DFT results

| compound | case | method | result |
|---|---|---|---|
| wet-etch intermediate for breaking the Ti-N bond of Ti(OH)₃-NH₂ (cluster model for the oxidised surface of Ti nitride) with aqueous H₃PO₄ | 3 further explicit waters, etchant at 1 mol/L, a path on which the metal first binds the new group; at this point: with the bond whole and a new group other than water on the metal | B3LYP-D4/C-PCM | Ti(central)–N(leaving) bond length 2.231 Å |
| product complex of the gas-phase protolysis Ti(N(CH3)2)2Cl2 + CH3OH → Ti(N(CH3)2)(CH3O)Cl2 + HN(CH3)2 | S = 0 | ωB97X-D3(BJ) | Ti-N bond length (bond that breaks during the reaction) 2.33 Å; Mayer bond order of the reaction's scissile Ti–N bond 0.36; H-O bond length (bond that breaks during the reaction) 2.86 Å; Mayer bond order of the reaction's scissile H–O bond 0.00; Ti–O separation for the bond created by the reaction 1.78 Å; Mayer bond order (MBO) of the Ti–O bond created during the reaction 1.06 |
| first transition state in the aqueous cleavage of the Ti-N bond of TiF₃-NH₂ (a cluster model of the oxidised surface of a nitride of Ti) by HF | 3 further explicit waters, etchant at 1 mol/L, a path on which the metal first binds the new group; at this point: Ti-F forms and H transfer | B3LYP-D4/C-PCM | Ti(central)–N(leaving) bond length 2.173 Å; magnitude of the imaginary frequency ν‡ 59 cm^-1; interatomic distance r(Ti-F) for the developing bond 3.278 Å; angle between the forming bond and the leaving-group bond 62 ° |
| the gas-phase protolysis Ti(CH3)Cl3 + (CH3)2NNH2 → Ti(CH3N(CH3)NH)Cl3 + CH4 | - | ωB97X-D3(BJ) | r_Ti–N (new bond in product 1) 1.83 Å; first-product Mayer bond order for the newly created Ti–N bond 1.42; q_Ti (Hirshfeld, product 1) 0.41 e; length of the newly formed H–C bond in the second product 1.10 Å; Mayer bond index for the H-C bond formed in the second product 1.00 |